Computed values

Task: estimate the r2SCAN meta-GGA result for a (111)-oriented AgSe surface (Pa-3, #205).
Answer: surface energy γ 0.32 J/m^2

Task: estimate the r2SCAN meta-GGA result for a (001) slab of NdGaO3 (neodymium gallate) (Pnma, #62).
Answer: surface energy γ 1.51 J/m^2

Task: estimate the r2SCAN meta-GGA result for a (0001)-oriented HfAl4C4 surface (P6_3mc, #186) (remark: may be polar).
Answer: surface energy γ 1.20 J/m^2

Q: What does DFT (PBEsol) give for the (116) surface of ThNiCuSi2 (I-4m2) (no spin)?
A: The surface energy γ is 1.87 J/m^2.

Q: What does r2SCAN meta-GGA give for the (100) surface of MnFe2Co (F-43m)?
A: The surface energy γ is 2.08 J/m^2.

Task: estimate the r2SCAN meta-GGA result for a (101)-oriented YMgScS4 surface (Imma, #74).
Answer: surface energy γ 0.81 J/m^2

Task: estimate the r2SCAN meta-GGA result for a (100)-oriented Sr3Sc2Si3O12 surface (Ia-3d, #230) (remark: may be polar).
Answer: surface energy γ 1.62 J/m^2

Q: What does r2SCAN meta-GGA give for a (111)-oriented stannite CZTSe surface?
A: The surface energy γ is 0.46 J/m^2.